Formula & Space group & Theory & Magnitude of e²qQ/h at the Pd site [MHz] & Frequency of the uppermost Pd NQR line [MHz] & Principal EFG component Vzz at the Cu site [×10²¹ V/m²] & Electric field gradient asymmetry η at the copper nucleus & Magnitude of e²qQ/h at the Cu site [MHz] & Frequency of the uppermost Cu NQR line [MHz] \\
\hline
tetragonal Zr₂PdCu₂ & P4/mbm, No. 127 & r²SCAN & 151 & 45.4 & 3.68 & 0.18 & 19.6 & 9.83 \\